First-principles data

At the LDA level, Cs2 Hg1 Na2 Sb2 (R-3m) shows an elastic stiffness constant C11 of 24.56 GPa, an elastic stiffness constant C12 of 10.76 GPa, an elastic stiffness constant C13 of 13.17 GPa, an elastic stiffness constant C33 of 43.94 GPa and an elastic stiffness constant C44 of -3.49 GPa.